rVV10 run on tetradymite-type Bi2Te2Se (R-3m), substitutional Mg on the Bi site, 1 in 14 finished: substitution energy E_sub = -0.6 eV
HSE run on GaAl6NP6 (Cm), substitutional Mg on the Al site (site 2 of 6), 1 in 18 (remark: doubtful) finished: substitution energy E_sub = 1.7 eV
mBEEF run on Ag2ZnSnS3Te (P1), Se substituting for S (site 2 of 2), 1 in 15 (remark: doubtful: it includes the strain energy of another functional's geometry) finished: substitution energy E_sub = 0.1 eV
GGA-PBEsol run on TaNb5AsP5 (P1), substitutional Te on the As site, 1 in 4 finished: substitution energy E_sub = 1.3 eV
OFR2 run on NbPd2 (Immm), substitutional Bi on the Nb site, 1 in 9 (remark: doubtful: it includes the strain energy of another functional's geometry) finished: substitution energy E_sub = 1.6 eV
SCAN+rVV10 run on Ni4Ag3In3 (P-3m1), substitutional Ga on the In site (11-fold site), 1 in 9 (remark: doubtful: it includes the strain energy of another functional's geometry) finished: substitution energy E_sub = 0.0 eV
r²SCAN+rVV10 run on K2ZnSi2O6 (C222_1), substitutional P on the O site (site 4 of 4), 1 in 24 (remark: doubtful: it includes the strain energy of another functional's geometry) finished: substitution energy E_sub = 6.0 eV
SOGGA11 run on β-gallia, substitutional Hf on the Ga site (6-fold site), 1 in 12 (remark: doubtful: it includes the strain energy of another functional's geometry) finished: substitution energy E_sub = -3.2 eV
r²SCAN+rVV10 run on L21 FeCo2Ge, substitutional Cu on the Fe site, 1 in 8 (remark: doubtful: it includes the strain energy of another functional's geometry) finished: substitution energy E_sub = 0.9 eV
HSE run on TiRhCu4 (F-43m), substitutional Hf on the Ti site, 1 in 4 finished: substitution energy E_sub = -0.8 eV
DFT-LDA run on AlB2 (P6/mmm), Ti substituting for Al, 1 in 24 (remark: doubtful: it includes the strain energy of another functional's geometry) finished: substitution energy E_sub = -2.6 eV
vdW-DF run on 2H-tungsten telluride (P6_3/mmc), substitutional Na on the W site, 1 in 8 (remark: doubtful: it includes the strain energy of another functional's geometry) finished: substitution energy E_sub = 0.6 eV
r²SCAN run on ZrGe (Pnma), Hf substituting for Zr, 1 in 16 finished: substitution energy E_sub = 0.4 eV
HSE run on Ba2Sn3S8 (C2/m), substitutional Se on the S site (site 2 of 3), 1 in 16 (remark: doubtful: it includes the strain energy of another functional's geometry) finished: substitution energy E_sub = 0.1 eV
r²SCAN+rVV10 run on Al2PAs (R3), substitutional Ge on the Al site (site 3 of 4), 1 in 16 finished: substitution energy E_sub = 1.5 eV
PET-OMat-S (machine-learned potential) run on B2 MnPd (Pm-3m), Cr substituting for Mn, 1 in 16 finished: substitution energy E_sub = 0.8 eV
GGA-PBEsol run on Mo2AsP (P-6m2), substitutional Mn on the Mo site, 1 in 18 finished: substitution energy E_sub = 0.7 eV
vdW-DF-C09 run on NbS (niobium(II) sulfide) (P-3m1), substitutional Li on the Nb site, 1 in 18 (remark: doubtful: it includes the strain energy of another functional's geometry) finished: substitution energy E_sub = -0.8 eV
SevenNet-0 (machine-learned potential) run on rhombohedral BaTiO3 (R3m), Mg substituting for Ba, 1 in 9 finished: substitution energy E_sub = 2.5 eV
r²SCAN+SOC run on NbMo3 (P4/mmm), substitutional Hf on the Nb site, 1 in 8 (remark: doubtful: it includes the strain energy of another functional's geometry) finished: substitution energy E_sub = 0.2 eV
r²SCAN+SOC run on Hf2Zn3Ga (Fmmm), substitutional Mg on the Zn site (site 2 of 2), 1 in 18 (remark: doubtful: it includes the strain energy of another functional's geometry) finished: substitution energy E_sub = 1.0 eV
BEEF-vdW run on Mg2RhSn (P6_3/mmc), substitutional Pd on the Rh site, 1 in 8 (remark: doubtful: it includes the strain energy of another functional's geometry) finished: substitution energy E_sub = -0.1 eV
GGA-PBEsol run on Ta4Nb2C3 (P3m1), substitutional P on the C site (site 1 of 3), 1 in 12 finished: substitution energy E_sub = 2.0 eV
r²SCAN+rVV10 run on Ru2PtNiAl4 (P4mm), substitutional Mn on the Ru site (14-fold site), 1 in 8 finished: substitution energy E_sub = 0.5 eV